Within LAK on r2SCAN geometries, an O atom (bonded to 2 In and 2 Zn; 3.82 Å from the defect) at interstitial H (charge -1; as H on metal; nearest metals Ga at 1.6 Å, Ga at 1.8 Å, Ga at 2.6 Å, Zn at 2.7 Å and Zn at 3.4 Å) in a-InGaZnO4 at a low density of 5.24 g/cm³ (remark: such values missed their lab check; a learned potential made the glass; usually not the lowest form at this charge) is found to have a quadrupole coupling C_Q of ¹⁷O of 2.48 MHz.